First-principles data

When trigonal Al6N3P2As (P3m1) is calculated with DFT-LDA, the calculated band gap is 0.00 eV. When cubic ordered AlAs0.25P0.75 (P-43m) is calculated with GW (G₀W₀@PBE), the calculated band gap is 1.94 eV. We ran GGA-PBE on tetragonal CsBaClI2 (P4/mmm) and found that its calculated band gap is 3.70 eV. When monoclinic ordered ZnSe0.75Te0.25 (Cm) is calculated with HSE06@PBE, the calculated band gap is 1.66 eV. When monoclinic Ti3TaSi3Ge (Pm) is calculated with GGA-PBE, the calculated band gap is 0.00 eV. When wurtzite boron nitride is calculated with HSE06+D3(BJ), the calculated band gap is 6.53 eV. As measured, BN (hexagonal, P63/mmc) has a band gap of 5.97 eV (single crystal). We ran PBE0@PBE on tetragonal ordered MgS0.5Se0.5 (P-4m2) (uniaxial strain ∥ [110]: -1%) and found that its calculated band gap is 4.47 eV. When orthorhombic AlScO3 (Pnma) is calculated with HSE03, the calculated band gap is 4.63 eV.